A Nb atom occupying a Ta lattice site (Nb_Ta) in orthorhombic TaCuS₃ [Pnma] (1 out of 8) was studied in PBEsol, where its substitution energy equals 0.07 eV.

Within LDA, Cl substituting for Te in 1T-ZrTe2 [P-3m1] (1 in 18) (remark: doubtful: it includes the strain energy of another functional's geometry) is found to have a substitution energy of -1.36 eV.

N substituting for P in zinc-blende AlP [F-43m] (1 in 16) was studied in PBE, where its substitution energy equals -0.16 eV.

N substituting for C in C [R-3m] (under +0.5% of biaxial strain in the (111) plane, 1 in 32) was studied in PET-OMat-S (machine-learned potential), where its substitution energy equals 0.77 eV.

A P atom occupying a B lattice site (P_B) in FeB-type TiB (1 out of 16) was studied in PBEsol (remark: doubtful: it includes the strain energy of another functional's geometry), where its substitution energy equals -0.76 eV.

Within r2SCAN+D3(BJ), O substituting for N in ZrMoN2 [P-6m2] (1 in 18) is found to have a substitution energy of -1.01 eV.

A Hf atom occupying a Ti lattice site (Hf_Ti) in tetragonal Ti₂PbSrO₆ [I4mm] (1 out of 6) was studied in PET-MAD-S 1.6 (machine-learned potential), where its substitution energy equals -0.76 eV.

As substituting for Se (site 2 of 5) in Mo4Se5Te3 [P3m1] (1 in 15) was studied in PBE+D3(BJ), where its substitution energy equals 1.24 eV.

Within PBEsol, Cd substituting for Al (6-fold site) in InGaAl2O6 [Cm] (1 in 6) is found to have a substitution energy of 6.39 eV.

Within MACE-MPA-0 (machine-learned potential), Bi substituting for Sn in Sn3Ge3N8 [P-6] (1 in 6) is found to have a substitution energy of 2.13 eV.

Within vdW-DF-C09, a Lu atom occupying a La lattice site (Lu_La) in hexagonal Li₃Mn₂La [P6/mmm] (1 out of 6) (remark: doubtful: it includes the strain energy of another functional's geometry) is found to have a substitution energy of 0.14 eV.

A Zn atom occupying a Ga lattice site (Zn_Ga) (site 3 of 3) in trigonal ordered In₀.₂₅Ga₀.₇₅Se [P3m1] (1 out of 12) was studied in PBE+D3 (remark: doubtful: it includes the strain energy of another functional's geometry), where its substitution energy equals 0.62 eV.

Within r2SCAN, a Hf atom occupying a vanadium lattice site (Hf_V) (3-fold site) in orthorhombic V₅B₂Si [Fmmm] (1 out of 20) is found to have a substitution energy of 1.06 eV.

A Sb atom occupying a Te lattice site (Sb_Te) (site 1 of 8) in monoclinic ordered W₀.₂₅Mo₀.₇₅Te₂ [Pm] (1 out of 16) was studied in vdW-DF2 (remark: doubtful: it includes the strain energy of another functional's geometry), where its substitution energy equals 1.07 eV.

Within PET-MAD-S 1.6 (machine-learned potential), a vanadium atom occupying a W lattice site in trigonal MoWS₂Te₂ [P3m1] (1 out of 4) (remark: doubtful: it includes the strain energy of another functional's geometry) is found to have a substitution energy of -0.84 eV.

Within PET-OMat-S (machine-learned potential), Cd substituting for In in a sheet of InTe (1 in 18) is found to have a substitution energy of 0.32 eV.

Within PET-OMat-S (machine-learned potential), a Zn atom occupying an Al lattice site (Zn_Al) in orthorhombic ordered Ga₀.₇₅Al₀.₂₅As [Pmm2] (1 out of 4) is found to have a substitution energy of 0.68 eV.

Cd substituting for Al in In2GaAlO6 [P-6m2] (1 in 4) was studied in MACE-MPA-0 (machine-learned potential), where its substitution energy equals 5.58 eV.

Within SCAN, an In atom occupying a Si lattice site (In_Si) (site 3 of 8) in monoclinic SnGeSi₄ [Cm] (1 out of 24) (remark: doubtful: it includes the strain energy of another functional's geometry) is found to have a substitution energy of 0.86 eV.

A Te atom occupying a S lattice site (Te_S) (site 3 of 4) in orthorhombic W₃NbS₈ [Pmm2] (1 out of 16) was studied in PBE+D3(BJ), where its substitution energy equals 1.55 eV.

A Bi atom occupying a Sn lattice site (Bi_Sn) in trigonal SnSi₂Ge₃ [P3m1] (1 out of 4) was studied in LDA (remark: doubtful: it includes the strain energy of another functional's geometry), where its substitution energy equals 0.94 eV.

Within PBE, an Ir atom occupying a Pt lattice site (Ir_Pt) in tetragonal Pt₂Ti₂SiGe [P4̄m2] (1 out of 8) (remark: doubtful: it includes the strain energy of another functional's geometry) is found to have a substitution energy of 0.70 eV.

Within SevenNet-0 (machine-learned potential), B substituting for Si (site 1 of 4) in GeSi2N4 [Pm] (1 in 8) is found to have a substitution energy of 2.38 eV.

Within WC, a Cd atom occupying an In lattice site (Cd_In) (site 3 of 3) in trigonal AlIn₃PAs₃ [P3m1] (1 out of 12) (remark: doubtful: it includes the strain energy of another functional's geometry) is found to have a substitution energy of 0.74 eV.

An Al atom occupying a Si lattice site (Al_Si) in tetragonal Ge₅Si [I4̄m2] (1 out of 5) was studied in revPBE (remark: doubtful: it includes the strain energy of another functional's geometry), where its substitution energy equals 0.20 eV.

A W atom occupying a Nb lattice site (W_Nb) (site 1 of 2) in trigonal NbSiC₂ [P3m1] (1 out of 8) was studied in LAK (remark: doubtful: it includes the strain energy of another functional's geometry), where its substitution energy equals 0.69 eV.

An In atom occupying a Pb lattice site (In_Pb) (site 1 of 5) in rhombohedral Pb₅S₃SeTe [R3m] (1 out of 20) was studied in LDA (remark: doubtful: it includes the strain energy of another functional's geometry), where its substitution energy equals 0.44 eV.

A Re atom occupying a Mo lattice site (Re_Mo) (site 1 of 3) in hexagonal ordered MoS₁.₅Se₀.₅ [P6̄m2] (1 out of 12) was studied in LDA (remark: doubtful: it includes the strain energy of another functional's geometry), where its substitution energy equals 1.69 eV.

Sb substituting for Sn in Cu2ZnSnS4 [I-4] (1 in 4) was studied in PBEsol, where its substitution energy equals 1.23 eV.

Within r2SCAN, As substituting for Te (site 2 of 3) in VMoSTe3 [P3m1] (1 in 12) (remark: doubtful: it includes the strain energy of another functional's geometry) is found to have a substitution energy of 0.75 eV.

As substituting for Se (site 1 of 2) in Cd3Se2Te [P3m1] (1 in 18) was studied in r2SCAN, where its substitution energy equals 2.00 eV.

Within PBE+D3(BJ), a Br atom occupying a S lattice site (Br_S) in trigonal GaLiS₂ [P3̄m1] (1 out of 18) (remark: doubtful: it includes the strain energy of another functional's geometry) is found to have a substitution energy of 0.37 eV.